compound; symmetry; method; result
Ag2AuF; P4/mmm; r²SCAN; resistivity × MFP, worst axis 57.8 ×10⁻¹⁶ Ω m²
LaMgIn; P-62m; r²SCAN; resistivity × MFP, worst axis 219 ×10⁻¹⁶ Ω m²
ScNiSi2; Immm; r²SCAN; resistivity × MFP, worst axis 26.4 ×10⁻¹⁶ Ω m²
Hf3IrCu2Al3; P-62m; r²SCAN; resistivity × MFP, worst axis 22.3 ×10⁻¹⁶ Ω m²
SmMnSi2; Cmcm; r²SCAN; resistivity × MFP, worst axis 61.0 ×10⁻¹⁶ Ω m²
HfRh2IrB; P4/mmm; r²SCAN; resistivity × MFP, worst axis 314 ×10⁻¹⁶ Ω m²
Rb5Np2O8(O2)2; C2/m; r²SCAN; "resistivity × MFP, worst axis 541 ×10⁻¹⁶ Ω m²; transport spin polarization P_t -99 %"
ScZnGaAl; Pmmm; r²SCAN; resistivity × MFP, worst axis 14.4 ×10⁻¹⁶ Ω m²